Computed values

| Formula | Space group | Theory | Result |
|---|---|---|---|
| tetragonal HgSb₂ | I4₁22 | DFT-r2SCAN | D(E) averaged from about 0.2 eV below to about 0.2 eV above E_F 0.223 states/eV per atom |
| Li2CdI4 | I-42m | r2SCAN+rVV10 | average electron effective mass 0.40 m₀ |